DFT results

We ran PBEsol on HSE06 geometries on a magnesium–tin defect pair (Mg(Zn)–Sn(Zn)) in ZnO (zinc oxide) (charge +1, spin 1/2, about Cs symmetry) (remark: probably depends on the cell's size) and found that its total spin population on the Mg atoms is 0.01 electrons, its total spin population on the O atoms is 0.61 electrons, its total spin population on the Sn atoms is 0.11 electrons and its total spin population on the Zn atoms is 0.27 electrons.
When a substitutional platinum impurity at the magnesium site (Pt(Mg)) in MgO (magnesium oxide) (charge 0, spin 1, about Oh symmetry) is calculated with PBEsol on HSE06 geometries, the total spin population on the Mg atoms is 0.03 electrons, the total spin population on the O atoms is 0.72 electrons and the total spin population on the Pt atoms is 1.24 electrons.